1. Ta2Ni3Ga in No. 194: DFT-r2SCAN ρ × λ (worst axis) 13.4 ×10⁻¹⁶ Ω m², degree of transport spin polarisation 7 %
2. Sc3PtC in No. 74: DFT-r2SCAN ρ × λ (worst axis) 47.2 ×10⁻¹⁶ Ω m²
3. Pd4Pt5Ge4 in No. 87: DFT-r2SCAN ρ × λ (worst axis) 19.5 ×10⁻¹⁶ Ω m²
4. BaPd2InSb in No. 129: r2SCAN+rVV10 ρ × λ (worst axis) 100 ×10⁻¹⁶ Ω m²
5. BaRhP in No. 64: DFT-r2SCAN ρ × λ (worst axis) 41.0 ×10⁻¹⁶ Ω m²
6. LaCu2ZnAl in No. 119: DFT-r2SCAN ρ × λ (worst axis) 14.7 ×10⁻¹⁶ Ω m²
7. HfTiN in No. 31: DFT-r2SCAN ρ × λ (worst axis) 24.5 ×10⁻¹⁶ Ω m²
8. K3Zn2O4 in C2/c: DFT-r2SCAN ρ × λ (worst axis) 88.8 ×10⁻¹⁶ Ω m², degree of transport spin polarisation -100 %
9. VMo2Si in Ama2: DFT-r2SCAN ρ × λ (worst axis) 13.7 ×10⁻¹⁶ Ω m²
10. Nb2RuAu in No. 139: DFT-r2SCAN ρ × λ (worst axis) 9.31 ×10⁻¹⁶ Ω m²
11. Ba8Pd2In3 in No. 12: DFT-r2SCAN ρ × λ (worst axis) 51.4 ×10⁻¹⁶ Ω m², degree of transport spin polarisation -13 %
12. La2MnPd3P4 in P-4m2: DFT-r2SCAN ρ × λ (worst axis) 50.2 ×10⁻¹⁶ Ω m²
13. La2YPt4Ge3 in No. 115: DFT-r2SCAN ρ × λ (worst axis) 21.1 ×10⁻¹⁶ Ω m²
14. Hf2FeAu in No. 123: DFT-r2SCAN ρ × λ (worst axis) 28.8 ×10⁻¹⁶ Ω m²
15. Ba2Pd6SnB in No. 166: DFT-r2SCAN ρ × λ (worst axis) 26.4 ×10⁻¹⁶ Ω m²
16. PtTlH4 in No. 15: DFT-r2SCAN ρ × λ (worst axis) 437 ×10⁻¹⁶ Ω m²
17. La2Mg3Al in R-3m: DFT-r2SCAN ρ × λ (worst axis) 21.9 ×10⁻¹⁶ Ω m²
18. ordered Ga0.375Al0.625 in No. 69: DFT-r2SCAN ρ × λ (worst axis) 5.82 ×10⁻¹⁶ Ω m²
19. LaMg3Pd2 in No. 191: DFT-r2SCAN ρ × λ (worst axis) 22.1 ×10⁻¹⁶ Ω m²
20. CsOsTaO6 in No. 74: DFT-r2SCAN ρ × λ (worst axis) 191 ×10⁻¹⁶ Ω m², degree of transport spin polarisation 100 %
21. W2AlB in No. 194: DFT-r2SCAN ρ × λ (worst axis) 21.4 ×10⁻¹⁶ Ω m²
22. Pd8Cu in I4/mmm: DFT-r2SCAN ρ × λ (worst axis) 6.57 ×10⁻¹⁶ Ω m², degree of transport spin polarisation 1 %
23. V8MoCr2 in C2/m: DFT-r2SCAN ρ × λ (worst axis) 11.7 ×10⁻¹⁶ Ω m²
24. BiCoPdO6 in No. 163: r2SCAN+U ρ × λ (worst axis) 295 ×10⁻¹⁶ Ω m²
25. VWRu2 in No. 123: DFT-r2SCAN ρ × λ (worst axis) 20.1 ×10⁻¹⁶ Ω m²
26. bct Pa: DFT-r2SCAN ρ × λ (worst axis) 4.12 ×10⁻¹⁶ Ω m²
27. Y2Sc2Sn2C in No. 139: DFT-r2SCAN ρ × λ (worst axis) 444 ×10⁻¹⁶ Ω m²
28. Ca5Zn2Sb in No. 140: DFT-r2SCAN ρ × λ (worst axis) 44.5 ×10⁻¹⁶ Ω m², degree of transport spin polarisation -22 %
29. La5Ru in No. 12: DFT-r2SCAN ρ × λ (worst axis) 44.9 ×10⁻¹⁶ Ω m²
30. Fe2Ni6Ir in No. 12: DFT-r2SCAN ρ × λ (worst axis) 15.1 ×10⁻¹⁶ Ω m², degree of transport spin polarisation 68 %
31. TaV2Ga2 in C2/m: DFT-r2SCAN ρ × λ (worst axis) 24.8 ×10⁻¹⁶ Ω m²
32. Y6PdS4 in No. 63: DFT-r2SCAN ρ × λ (worst axis) 53.6 ×10⁻¹⁶ Ω m², degree of transport spin polarisation 2 %